Simulation summary

| Formula | Space group | Case | Theory | Remark | Eb (Marcus), electron capture, q = +1 [eV] |
|---|---|---|---|---|---|
| diamond cubic Si | Fd-3m | Te on Si's site next to interstitial O, net spin 1 μB at charge +1 and 0 μB at charge 0 | HSE06 | depends on the cell's size; such barriers missed their lab check, and real ones can be far lower | 0.13 |